{"compound": "BiCa₂K₂As", "space_group": "P4mm, No. 99", "method": "MACE-MPA-0+D3(BJ) (machine-learned potential)", "minimum optical phonon frequency ω_min at the Γ point (imaginary modes negative) [1/cm]": 66.43}
{"compound": "InCoMn₂", "space_group": "P4mm, No. 99", "method": "PBEsol", "remark": "doubtful", "longitudinal sound speed in the polycrystalline material [km s⁻¹]": 5.089, "shear sound speed (polycrystalline) [km s⁻¹]": 2.826, "elastic-constant Debye temperature T_D [K]": 398.0}
{"compound": "Cd₃Mg₂Se₂Te₃", "space_group": "Imm2, No. 44", "system": "at 2 GPa", "method": "r²SCAN", "remark": "without LO-TO splitting", "highest Γ-point phonon frequency [1/cm]": 304}
{"compound": "GaCuLa", "space_group": "C2/m, No. 12", "method": "MS0", "calculated bandgap energy [eV]": 0.00}
{"compound": "Zn₄Mg₂SSe₂Te₃", "space_group": "Pm, No. 6", "method": "r2SCAN-L", "remark": "doubtful: it includes the strain energy of another functional's geometry", "ΔH_f [eV/atom]": -0.83}
{"compound": "Zn7S4TeSe2", "space_group": "Cm", "method": "SevenNet-l3i5 (machine-learned potential)", "remark": "without LO-TO splitting", "highest Γ-point phonon frequency [1/cm]": 297}
{"compound": "Ni₂PdVGe₂", "space_group": "P4mm, No. 99", "method": "PBEsol", "V/N [A^3/atom]": 13.1}
{"compound": "Zr2CSb", "space_group": "P63/mmc", "method": "r²SCAN", "ΔH_f [eV/atom]": -0.94}